First-principles data

PBEsol on HSE06 geometries gives the C self-interstitial in 3C-silicon carbide (3C polytype, charge +1, spin 1/2, about D2 symmetry, nucleus: C with 4 Si at 1.86 to 1.89 Å, 5.76 Å from the atom with the most spin, mean of 4 alike) a ¹³C Fermi contact term a of 4.28 MHz, a dipolar ¹³C hyperfine coupling constant T (A∥ = a_iso + 2T) of 0.45 MHz and a spin-up minus spin-down electron count in the atom's Voronoi cell of 0.005 electrons.